Simulation summary

Task: estimate the LDA result for the NbAgCs2S4 (010) surface (space group Fddd) (t_film = 10.6 Å) (remark: doubtful: it includes the strain energy of another functional's geometry).
Answer: surface energy 0.3 J/m²

Q: What does MS0 give for the Tl2BeSiTe4 (100) surface (space group I-42m) (t_film = 12.5 Å) (remark: doubtful: it includes the strain energy of another functional's geometry)?
A: The surface energy is 0.2 J/m².

Q: What does LAK give for the PbFCl-type yttrium oxychloride (100) surface (t_film = 9.7 Å) (remark: doubtful: it includes the strain energy of another functional's geometry)?
A: The surface energy is 0.9 J/m².

Q: What does GGA-PBEsol give for the Al4CuNi5 (110) surface (space group P4/mmm) (t_film = 4.1 Å)?
A: The surface energy is 1.9 J/m².

Q: What does PET-OMat-S (machine-learned potential) give for the Sn8Co (10-10) surface (space group P-62m) (t_film = 13.9 Å)?
A: The surface energy is 0.2 J/m².

Q: What does PBEsol+U give for the (010) surface of Cu2HgSiSSe3 (space group Cm) (4.0 Å film) (remark: doubtful: it includes the strain energy of another functional's geometry)?
A: The surface energy is 0.4 J/m².

Q: What does EAM (force field) give for the W6Ta (10-10) surface (space group R-3) (t_film = 3.4 Å)?
A: The surface energy is 2.8 J/m².

Task: estimate the WC result for the CoPTe (001) surface (space group P213) (t_film = 8.6 Å) (remark: doubtful: it includes the strain energy of another functional's geometry).
Answer: surface energy 1.0 J/m²